Computed values

## CsYPtTe3 (cesium yttrium platinum telluride) [P21/m]
r²SCAN+rVV10 results
occupied Te 5s band center relative to the Fermi level: -11.74 eV
tellurium 5p occupation number per atom: 4.5
occupied Te 5p band center relative to the Fermi level: -3.16 eV

## BaCu5Si2 (barium copper silicide) [Immm]
DFT (r2SCAN) results
formation enthalpy: -0.14 eV per atom